otherwise H-terminated Si(001)-2×1, loss peak (mostly the Ge-H stretch of GeH bonded to three Si) in the infrared difference spectrum (after less before, reacting groups only, field normal to the surface, 20 cm-1 line width) of the step Br* + H* → HBr(g) (at neighbouring atoms of two dimers in one row (Ge-Br and Ge-H)), in-plane cell area of 2.4 nm²
functional: r²SCAN+rVV10
remark: not checked against measurements; the product may have lower forms
IR int. loss (normalized per cell, height-matched single line): 18 km/mol